{"compound": "the gas-phase ligand exchange TaH3Cp2 + Al(CH3)3 → TaH2(CH3)Cp2 + AlH(CH3)2", "method": "ωB97X-D3(BJ)", "Ta-H distance (reacting bond in the first reactant) [Å]": 1.77, "Ta-H Mayer bond order (reacting bond in the first reactant)": 0.92, "Hirshfeld charge on the Ta in the first reactant [e]": 0.25, "Al-C distance (reacting bond in the second reactant) [Å]": 1.96, "Al-C Mayer bond order (reacting bond in the second reactant)": 1.05, "Hirshfeld charge on the Al in the second reactant [e]": 0.59}
{"compound": "the gas-phase protolysis TaHBr4 + H2 → TaH2Br3 + HBr", "method": "ωB97X-D3(BJ)", "Ta-H distance (new bond in the first product) [Å]": 1.74, "Ta-H Mayer bond order (new bond in the first product)": 0.97, "Hirshfeld charge on the Ta in the first product [e]": 0.48, "H-Br distance (new bond in the second product) [Å]": 1.42, "H-Br Mayer bond order (new bond in the second product)": 0.99}
{"compound": "gas-phase insertion TaH3Cp2 + SiF2 → TaH2(SiHF2)Cp2", "method": "ωB97X-D3(BJ)", "Ta-H distance (broken bond, in the product) [Å]": 3.46, "Ta-H Mayer bond order (broken bond, in the product)": 0.00, "Ta-Si distance (new bond in the product) [Å]": 2.51, "Ta-Si Mayer bond order (new bond in the product)": 0.95, "Si-H distance (new bond in the product) [Å]": 1.49, "Si-H Mayer bond order (new bond in the product)": 0.92}
{"compound": "reactant complex of the gas-phase protolysis TaH3Cp2 + CH3C(O)OH → TaH2(CH3C(O)O)Cp2 + H2", "system": "spin-zero state", "method": "ωB97X-D3(BJ)", "Ta-H distance (bond that the reaction breaks) [Å]": 1.76, "Ta-H Mayer bond order (bond that the reaction breaks)": 0.82, "H-O distance (bond that the reaction breaks) [Å]": 0.99, "H-O Mayer bond order (bond that the reaction breaks)": 0.88, "Ta-O distance (bond that the reaction forms) [Å]": 4.00, "Ta-O Mayer bond order (bond that the reaction forms)": 0.02}